| Crystal | Symmetry | Functional | Transverse acoustic velocity v_T in polycrystalline form [km/s] | Debye temperature derived from elastic moduli [K] |
|---|---|---|---|---|
| CaCu₃Si₂Ge₂O₁₂ | C2/m, no. 12 | r2SCAN meta-GGA | 5.238 | 835.4 |
| Y₂VAsO₈ | I4̄, no. 82 | PET-MAD-S 1.6 (machine-learned potential) | 3.722 | 544.4 |
| Co3Ni2Ag | P-6m2 | r2SCAN meta-GGA | 2.657 | 389.9 |
| Pt₆Al₃In₅Si | R3, no. 146 | MACE-MPA-0 (machine-learned potential) | 1.630 | 206.4 |
| SnGe₈C | Cm, no. 8 | r2SCAN meta-GGA | 3.141 | 372.3 |
| La₂Y₂Zn₃Ga | R3m, no. 160 | PET-OMat-S (machine-learned potential) | 2.102 | 238.5 |
| ordered Rb₀.₅K₁.₅SnI₆ | P1, no. 1 | MACE-MPA-0 (machine-learned potential) | 0.769 | 72.52 |
| MgZn₂NiO₄ | Cmmm, no. 65 | MACE-MPA-0 (machine-learned potential) | 3.815 | 589.5 |
| ordered Cs₀.₅K₀.₅ScTe₂ | C2/m, no. 12 | PET-OMat-S (machine-learned potential) | 1.902 | 192.3 |
| Nb₂CrFeRu₂ | C2/m, no. 12 | PET-OMat-S (machine-learned potential) | 2.603 | 357.1 |
| Zr8Ga3Co | P422 | MACE-MPA-0 (machine-learned potential) | 2.089 | 258.1 |
| FeNiPt5 | Imm2 | SevenNet-0 (machine-learned potential) | 1.649 | 228.6 |